Calculations on magnesium diffusing along a symmetric Σ3 (112)[11̄0] tilt boundary in FCC rhodium with RPBE (remark: the same calculation in r2SCAN missed its lab check) yield a segregation energy from its most stable site in bulk Rh (negative if bound) of -0.20 eV.